- monoclinic MoTa3W2 (#6), neutral vacant tungsten site (8-fold site), 36-site supercell, all Δμ = 0 relative to the elemental phases: HSE06 (remark: doubtful: it includes the strain energy of another functional's geometry) formation energy 4.55 eV
- monoclinic PtS8Sn2Ti (#10), neutral hydrogen interstitial defect, 24-site supercell, all Δμ = 0 relative to the elemental phases: LDA (remark: doubtful: it relaxed to a cell whose proportions differ from the given one's by over 8%) formation energy -0.18 eV
- trigonal AgMg3Y3Zn2 (#157), neutral vacant yttrium site, 27-site supercell, all Δμ = 0 relative to the elemental phases: MACE-MPA-0 (machine-learned potential) formation energy 2.48 eV
- Ti8Sn (I4/mmm), neutral C interstitial, 27-atom cell, Sn-rich: r2SCAN+SOC (remark: doubtful: it includes the strain energy of another functional's geometry) formation energy -2.09 eV
- triclinic Hg6SSe2Te3 (#1), neutral selenium-on-tellurium antisite (site 1 of 3), 36-site supercell, all Δμ = 0 relative to the elemental phases: HSE06 (remark: doubtful: it includes the strain energy of another functional's geometry) formation energy -0.19 eV
- monoclinic B2La4N5 (#12), neutral vacant boron site, 33-site supercell, all Δμ = 0 relative to the elemental phases: PBEsol formation energy 3.45 eV
- orthorhombic AlSc2Si2 (#71), neutral vacant silicon site, 40-site supercell, all Δμ = 0 relative to the elemental phases: HSE06 (remark: doubtful: it includes the strain energy of another functional's geometry) formation energy 1.93 eV
- LaAg2Al2 (P4/nmm), neutral Ag vacancy (5-fold site), 40-atom cell, from the pure elements: r2SCAN-L (remark: doubtful: it includes the strain energy of another functional's geometry) formation energy 0.75 eV